DFT results

Calculations on Ta4V2C3 in P3m1 with PET-OMAD-S (machine-learned potential) yield a shear modulus (VRH average) of 101.0 GPa, a Hill-averaged Young's modulus of 263.7 GPa, a c11 of 426.4 GPa, a c12 of 115.6 GPa, a c13 of 136.4 GPa and a c33 of 403.6 GPa.
Calculations on CaSn2Te3 in P-3m1 with HSE06 yield a crystal density of 5.597 g/cc, an average nearest-neighbour interatomic distance of 3.191 Å, a lattice parameter a of 4.513 Å, a unit-cell parameter c of 11.11 Å and an avg. NN distance at the Te site (6 neighbors) of 3.196 Å.
With r2SCAN+D3(BJ), we obtain for calcium disulphide in Cmcm a formation enthalpy of -1.56 eV/atom.
With r²SCAN, we obtain for potassium azide in R-3m a hole effective mass (harmonic mean over directions) of 2.338 m_0.
With PBEsol, we obtain for ZnZr3Ti2 in P4/mmm an atomic volume of 19.0 Å³ per atom.
Calculations on Sc3S4 in I4/mmm with PBEsol yield a room-temperature resistivity of 22.6 micro-ohm cm.
Calculations on chalcopyrite zinc silicon nitride (ε_biax = +0.5% in the (001) plane) with GLLB-SC yield a computed direct gap E_g,dir of 5.138 eV.
Calculations on Mg3HgSSe3 in Amm2 with PBEsol yield a hole effective mass (harmonic mean over directions) of 0.375 m_0, a shear modulus (VRH average) of 15.21 GPa, a Hill-averaged Young's modulus of 41.46 GPa, a highest Γ-point phonon frequency of the simulation cell of 325.6 cm-1, a Poisson's ratio (Voigt–Reuss–Hill average) of 0.363 and a speed of sound (longitudinal, polycrystalline) of 4.027 km s⁻¹.